Computed values

DFT (r2SCAN) predicts that MnRh14Cu (P4/mmm) has an average Bader volume per Mn atom of 9.8 Å³, an average Bader volume per Rh atom of 14.1 Å³ and an average Bader volume per Cu atom of 10.5 Å³. DFT (r2SCAN) predicts that In$_2$Ag$_4$MgLa (No. 166) has an average Bader volume per La atom of 23.9 Å³, an average Bader volume per Mg atom of 6.3 Å³, an average Bader volume per Ag atom of 24.3 Å³ and an average Bader volume per In atom of 23.0 Å³.